Calculations on a surface Si atom (bonded to 3 Si, and to C of the adsorbate; 1.9 Å below the adsorbate-free surface's top heavy atom) beside reacted AlMe2Cl (split into CH3AlCl2 (with Cl from the slab, with no bond to the surface) and CH3 (on Si)) on Cl-covered Si(100)-p(2×1) with all dimers doubly occupied (one Cl per dimer Si) (surface coverage 0.85 nm⁻²) with PBEsol ΔSCF on r2SCAN+rVV10 geometries (remark: its lab check passed, but had no case like this; other products may be lower) yield a Si 2p3/2 binding energy (referenced to the vacuum level of the adsorbate-free surface, calibrated to one measured line) of 105.19 eV and a Si 2p3/2 CLS relative to the substrate component of 0.18 eV.